formula & symmetry & functional & remark & result \\
\hline
rhombohedral InCrO3 & No. 161 & r2SCAN+rVV10 & - & formation energy -2.15 eV per atom \\
monoclinic V2Mo2O11 & No. 15 & r2SCAN+U & - & density 3.06 g/cm³; energy above competing phases 79 meV/atom \\
monoclinic BaMn3O6 & No. 5 & r2SCAN & - & volume 12.2 Å³ per atom \\
monoclinic Ag2SnSe3(33-1) slab & No. 9 & r2SCAN+rVV10 & may be polar & surface energy 0.49 J/m² \\